Calculated properties

1. PdTl$_{2}$Br$_{4}$ (space group P4/mmm), neutral point defect Tl$_{\mathrm{Pd}}$, 28-atom cell: GGA-PBEsol calculated maximum bandgap in the neighbourhood of the Fermi energy 0.661 eV, calculated E$_{LUMO}$ − E$_{HOMO}$ 0.000 eV
2. FePd2Ni5 (space group I4/mmm), (100) surface, 7.3 Å film: HSE calculated bandgap 0.00 eV
3. Pt2GeSi (space group Pmc21), neutral Pt vacancy (site 3 of 4), 32-atom cell, from the pure elements: rMS-RPBEl (remark: doubtful: it includes the strain energy of another functional's geometry) formation energy E$_{f}$ 1.80 eV
4. IrRuLaP$_{2}$ (space group I$\bar{4}$m2): r²SCAN atomic volume 18.0 Å^3/atom